{"formula": "tetragonal Hf3Rh6ScY2", "sg": "I4mm", "xc": "PET-OMat-S (machine-learned potential)", "remark": "without LO-TO splitting", "highest optical phonon frequency at Γ [1/cm]": 235}
{"formula": "rhombohedral GaNi2PtSc4", "sg": "R-3m", "xc": "PET-OMat-S (machine-learned potential)", "remark": "without LO-TO splitting", "highest optical phonon frequency at Γ [1/cm]": 245}